First-principles data

Compound	Symmetry	Case	Functional	Result
SnSiGe2	P-4m2	-0.75% biaxial strain in the (001) plane	SCAN	strain energy per atom 1.125 meV/atom; mean in-plane stress (negative in compression) -0.959 GPa
Sn₂Al₂SeS₃	#42	-	r²SCAN	volumetric mass density 3.959 g/cm^3; mean NN distance 2.455 angstrom; unit-cell parameter a 6.123 angstrom; length of lattice vector b 11.68 angstrom; lattice parameter c 10.95 angstrom; S–neighbour distance averaged over the 2 closest atoms 2.276 angstrom
HfNb2TaC4	P2/m	-	HSE06	calculated energy gap 0.00 eV
In₂Au₂Se₃S	#6	-	HSE06+D3	lowest zone-centre optic mode frequency (negative when imaginary) 37.37 cm-1
FrRbAg2Te2	P-3m1	at 1.5 GPa	HISS	calculated energy gap 1.69 eV
ordered Sn₀.₅Si₀.₅O₂	#88	-	r²SCAN	cell volume per atom 9.7 Å3/atom
PtRhMnSc	#216	-	LDA	cell volume per atom 14.8 Å3/atom
TaNb3N4O4	Cm	-	PBEsol	lowest zone-centre optic mode frequency (negative when imaginary) 69.13 cm-1
MgNbCuNi	F-43m	-	LAK	cell volume per atom 14.9 Å3/atom
TlPbCsCl₆	#149	under biaxial strain of +1% in the (11-20) plane	r2SCAN+SOC	cell volume per atom 38.3 Å3/atom
HgPbSeTe	#187	constrained to the SnHgSeTe lattice	optB88-vdW	mean density of states in a window of roughly ±0.2 eV centred on EF 0.161 states/eV per atom
CuAuLa₂	#6	-	PET-OMat-S (machine-learned potential)	heat of formation -0.50 eV atom⁻¹
ZnPtCa₂	#38	-	r2SCAN+SOC	cell volume per atom 24.3 Å3/atom
PbF₄ (lead(IV) fluoride)	#139	-	rev-vdW-DF2	calculated energy gap 1.91 eV
Ti4Ru3Cu	Pmmm	-	PBEsol	cell volume per atom 14.1 Å3/atom
BiSb3Se6	Pmn21	-	HSE06+D3(BJ)	calculated energy gap 1.24 eV